First-principles data

DFT (r2SCAN) predicts that K2Cu(CO3)(PO4) (P-1) has a formation energy per atom of -1.8 eV atom⁻¹. r2SCAN+rVV10 gives C12H14N2O (P-1) a formation energy per atom of -0.1 eV atom⁻¹. DFT (r2SCAN) predicts that K3Sc3SnS8 (R-3m) has a formation energy per atom of -1.7 eV atom⁻¹. DFT (r2SCAN) predicts that CrFe12Ge3 (Pm-3m) has a formation energy per atom of 0.0 eV atom⁻¹. DFT (r2SCAN) predicts that NiRh9Ir2 (P4/mmm) has a formation energy per atom of 0.0 eV atom⁻¹. DFT (r2SCAN) gives CaNi4Ga8 (I4/mmm) a formation energy per atom of -0.4 eV atom⁻¹. DFT (r2SCAN) gives NbVGe4 (C2/m) a formation energy per atom of -0.1 eV atom⁻¹. DFT (r2SCAN) gives AgAu3Zn2 (Cmmm) a formation energy per atom of -0.2 eV atom⁻¹. DFT (r2SCAN) gives Y2NiCu3Al4 (P-4m2) a formation energy per atom of -0.5 eV atom⁻¹. r2SCAN+rVV10 predicts that C16H13Cl (P-1) has a formation energy per atom of 0.0 eV atom⁻¹. DFT (r2SCAN) gives ScFeRu (Imma) a formation energy per atom of -0.3 eV atom⁻¹. DFT (r2SCAN) gives Y8Mg (Fmmm) a formation energy per atom of 0.1 eV atom⁻¹. r2SCAN+rVV10 gives SrAgMnTe3 (P21/m) a formation energy per atom of -0.8 eV atom⁻¹. DFT (r2SCAN) predicts that Hf2Pt2In (P4/mbm) has a formation energy per atom of -1.0 eV atom⁻¹. DFT (r2SCAN) gives Sc6Sn2CO (Fm-3m) a formation energy per atom of -1.3 eV atom⁻¹. DFT (r2SCAN) gives Rh5PtGa4 (P4/mmm) a formation energy per atom of -0.6 eV atom⁻¹. r2SCAN+rVV10 predicts that Tl2ErYS4 (P2/m) has a formation energy per atom of -1.7 eV atom⁻¹. r2SCAN+rVV10 gives LaBi3 (I4/mmm) a formation energy per atom of -0.6 eV atom⁻¹. r2SCAN+rVV10 predicts that RbTlAu2S2 (Amm2) has a formation energy per atom of -0.6 eV atom⁻¹. DFT (r2SCAN) predicts that YGa3 (R-3m) has a formation energy per atom of -0.6 eV atom⁻¹. r2SCAN+rVV10 gives AuGe2Te4 (P-42m) a formation energy per atom of 0.0 eV atom⁻¹. r2SCAN+rVV10 predicts that YbYCl6 (C2) has a formation energy per atom of -2.5 eV atom⁻¹. DFT (r2SCAN) gives SrReO3 (C2/m) a formation energy per atom of -2.4 eV atom⁻¹. DFT (r2SCAN) gives La3In4 (Cmcm) a formation energy per atom of -0.6 eV atom⁻¹. DFT (r2SCAN) gives Na4PtO4 (C2/m) a formation energy per atom of -1.3 eV atom⁻¹. r2SCAN+rVV10 gives Cs2TiI2Br4 (I4/mmm) a formation energy per atom of -1.6 eV atom⁻¹. DFT (r2SCAN) gives SrIn5 (Cmmm) a formation energy per atom of -0.3 eV atom⁻¹. DFT (r2SCAN) gives Ba2BiOsO6 (R-3) a formation energy per atom of -2.1 eV atom⁻¹. DFT (r2SCAN) predicts that SrBi7Ti6O24 (P1) has a formation energy per atom of -2.4 eV atom⁻¹. r2SCAN+rVV10 predicts that CaNb2F12 (C2) has a formation energy per atom of -3.6 eV atom⁻¹. DFT (r2SCAN) predicts that Ta2NiP (P21/m) has a formation energy per atom of -0.8 eV atom⁻¹. r2SCAN+U gives NaMnCm3Ti3O12 (P1) a formation energy per atom of -3.3 eV atom⁻¹.